crystal; case; theory; remark; result
amorphous HfO2 with 6.7 OH/nm², functionalized by O-H* + MoOF4 → O-MoOF3* + HF; reaction MoOF3* + H2 → MoHF3(OH)*, 1.19 nm² cell; r²SCAN+rVV10; "one patch of a glass that a learned potential made; the precursor's own reaction is doubtful"; "Bader charge of the reacting Mo atom at the transition state 2.84 e; Bader charge of the reacting O atom at the transition state -0.95 e"
clean molybdenum (110) surface; "reaction [C4H9S]* + InCp → C5H5* + [C4H9S]In (InCp = (cyclopentadienyl)indium) at a full inhibitor layer of butanethiol (bound by BuSH → C4H9S* + ½ H2; 5.9 per nm²), 1.54 nm² cell"; r²SCAN+rVV10; an unconfirmed saddle; "Bader charge of the reacting Mo atom at the transition state 0.13 e; Bader charge of the reacting S atom at the transition state -0.69 e; Bader charge of the reacting In atom at the transition state 0.46 e"
clean tungsten (110) surface; "reaction MoO2Cl2 → MoOCl2* + O* at a full inhibitor layer of butanethiol (bound by BuSH → C4H9S* + ½ H2; 6.1 per nm²), 1.48 nm² cell"; r²SCAN+rVV10; the inhibitors move aside, over an unknown barrier; "Bader charge of the reacting Mo atom at the transition state 1.19 e; Bader charge of the reacting O atom at the transition state -1.14 e"
a-TiO2 (4.1 OH nm⁻²) with adsorbed Mo(C6H6) formed from Mo(C6H6)2 by release of C6H6; reaction Mo(C6H6)* + H2 → Mo(H2)* + C6H6 (with the co-reactant's H-H bond parted), 1.46 nm² cell; r²SCAN+rVV10; "one patch of a glass that a learned potential made; the precursor's own reaction is doubtful"; Bader charge of the reacting Mo atom at the transition state 1.51 e
bare NiSi(010), in the setting Pnma, whose b is the shortest axis; "reaction MoCl5 → MoCl4* + Cl* at a full inhibitor layer of butanethiol (bound by BuSH → C4H9S* + H*; 4.4 per nm²), less one molecule per cell,, 1.13 nm² cell"; r²SCAN+rVV10; "an unconfirmed saddle; the reference layer relaxed to a lower form; the slab has a lower form"; "Bader charge of the reacting Mo atom at the transition state 1.68 e; Bader charge of the reacting Cl atom at the transition state -0.57 e"
a-MoO3 with 4.1 OH/nm² (Mo native oxide model); "reaction C6H6N* + H2 → aniline + H* at a full inhibitor layer of aniline (bound by aniline + OH* → C6H6N* + H2O; 2.7 per nm²), 1.46 nm² cell"; r²SCAN+rVV10; "a structure isn't fully relaxed; one patch of a glass that a learned potential made"; "Bader charge of the reacting Mo atom at the transition state 2.62 e; Bader charge of the reacting N atom at the transition state -1.20 e"
TiN(111), with a full layer of O in the places of the next N, and H on one O in three, carrying the product of O-H* + Mo(MeCp)(CO)2(NO) → O-Mo(CO)2(NO)* + MeCpH; reaction Mo(CO)2(NO)* + H2 → Mo(CO)(NO)(H2)* + CO, 0.93 nm² cell; r²SCAN+rVV10; -; "Bader charge of the reacting Mo atom at the transition state 1.70 e; Bader charge of the reacting C atom at the transition state 1.18 e"
disordered RuO2 layer on Ru(0001), with 3.8 OH per nm² (a model of ruthenium's native oxide), carrying the product of O-H* + MoO2Br2 → O-MoO2Br* + HBr; reaction MoO2Br* + H2 → MoHO2* + HBr, 1.57 nm² cell; r²SCAN+rVV10; one patch of a glass that a learned potential made; "Bader charge of the reacting Mo atom at the transition state 2.55 e; Bader charge of the reacting Br atom at the transition state -0.46 e"
methylated amorphous SiO2 (a model of SiOCH), with 2.8 Si-CH3 and 1.4 OH per nm², carrying the product of O-H* + Mo(C6H6)2 → O-Mo(C6H6)(C6H6·H)*; reaction Mo(C6H6)(C6H6·H)* + H2 → Mo(C6H6·H)(H2)* + C6H6 (with the co-reactant's H-H bond parted), 1.45 nm² cell; r²SCAN+rVV10; "one patch of a glass that a learned potential made; the slab may have a lower form"; Bader charge of the reacting Mo atom at the transition state 1.53 e
amorphous WO3 with 4.1 OH per nm² (a model of tungsten's native oxide), carrying the product of MoF6 → MoF5* + F*; reaction MoF5* + H2 → MoHF4* + HF, 1.46 nm² cell; r²SCAN+rVV10; "an unconfirmed saddle; one patch of a glass that a learned potential made; the precursor's own reaction is doubtful"; "Bader charge of the reacting Mo atom at the transition state 2.93 e; Bader charge of the reacting F atom at the transition state -0.62 e"
AlN(0001), with NH2 on three in four of the top Al atoms and NH3 on the rest, carrying the product of N-H* + Mo(NMe2)4 → N-Mo(NMe2)3* + HNMe2; reaction Mo(NMe2)3* + H2 → MoH(NMe2)2* + HNMe2, 1.00 nm² cell; r²SCAN+rVV10; "the polar slab has an unscreened field; the precursor's own reaction is doubtful; the reference surface relaxed to a lower form"; "Bader charge of the reacting Mo atom at the transition state 2.01 e; Bader charge of the reacting N atom at the transition state -1.13 e"
bare Cu(110); "reaction MoO2Cl2 → MoO2Cl* + Cl* at a full inhibitor layer of aniline (bound by aniline → C6H6N* + ½ H2; 3.7 per nm²), 1.08 nm² cell"; r²SCAN+rVV10; "an inhibitor lifts off the surface, over an unknown barrier; includes a rearrangement of the surface; the inhibitors move aside, over an unknown barrier"; "Bader charge of the reacting Mo atom at the transition state 2.36 e; Bader charge of the reacting Cl atom at the transition state -0.63 e"